GGA-PBEsol gives Ca2TiMnO6 in P4/mmm (remark: not the ground state; doubtful) a density of states within about 0.2 eV of the Fermi level of 0.067 states/eV per atom and a spin polarisation near the Fermi level of 97.69 %.
GGA-PBE gives orthorhombic CrCTe in No. 31 (biaxial ε∥ = +1%, (010) plane) a volume of 16 Å³/atom.
SevenNet-l3i5 (machine-learned potential) gives rock-salt tin(II) sulfide (lattice parameters set to SnSe values) a longitudinal speed of sound in a polycrystal of 3.695 km/s, a transverse speed of sound in a polycrystal of 2.108 km/s and an elastic Debye temperature of 230.2 K. As measured, unstrained SnS (Pnma) has a longitudinal speed of sound of 3715 m/s (ultrasonic pulse echo), a transverse speed of sound of 1.701 km/s (ultrasonic pulse echo) and a Debye temperature of 190 K (effective lattice temperature seen by Sn, high-temperature region, 119Sn Mössbauer recoil-free fraction).
GLLB-SC predicts that an ultrathin sheet of WMoS4 (tungsten molybdenum sulfide) has a hole mass (harmonic mean over directions) of 0.477 m_e.
WC predicts that orthorhombic FeNiB2 (iron nickel boride) in No. 38 (+2.25% shear deformation between [001] and [010]) has a net magnetic moment of 0.2 μB/atom.
vdW-DF-cx predicts that In4P3As in Pmm2 has a mean electron effective mass of 0.03 m_e.
PBE+D3(BJ) predicts that Sb2Se3 in Pnma (-0.75% biaxial strain in the (100) plane) has an energy relative to the unstrained cell of 0.823 meV/atom and a mean in-plane stress, positive in tension of -0.639 GPa.
Stillinger-Weber (force field) gives rhombohedral HgZnTe2 (mercury zinc telluride) in No. 160 (biaxial ε∥ = +3.6%, (11-20) plane) a volume of 32 Å³/atom.